[DFT-LDA] low cristobalite (silica), (0 0 1) face, d_slab = 10.6 Å: ionisation energy = 8.38 eV; vs observed: SiO2 (amorphous): ionisation energy = 9.4 eV
[PBE+D3(BJ)] GaInSe2 in P-3m1, nanosheet, 2 monolayers: ionisation energy = 5.69 eV
[HSE06@PBE] sodium telluride, slab cut parallel to the (110) plane, thickness ≈ 8 Å, K substituted for the outermost Na: ionisation energy = 4.06 eV
[GGA-PBEsol] HfZrO4(0 0 1) slab in P2/c, d_slab = 10.6 Å: ionisation energy = 5.97 eV
[r2SCAN meta-GGA] AlGaY2N4(0 1 0) slab in Cm, d_slab = 8.7 Å: ionisation energy = 3.64 eV
[LAK] AlGaIn3P5(11-20) slab in R3m, d_slab = 8.1 Å: ionisation energy = 5.76 eV
[GGA-PBEsol] titanium trisulfide, nanosheet: ionisation energy = 5.39 eV
[PBE+D3] B4N3P in R-3m, nanosheet, 3 monolayers (remark: doubtful): ionisation energy = 5.76 eV
[WC] ZnHg2Mg2Te5(0 1 0) slab in Cm, d_slab = 6.8 Å: ionisation energy = 5.24 eV
[r2SCAN+D3(BJ)] HfZrS4 in C2/m, sheet, 2 layers: ionisation energy = 6.72 eV
[rev-vdW-DF2] WSSe in Cm, nanosheet, 1-layer (remark: doubtful): ionisation energy = 5.50 eV
[DFT-LDA] BiSbTe3 in R3m, nanosheet, 3 monolayers (remark: doubtful): ionisation energy = 5.03 eV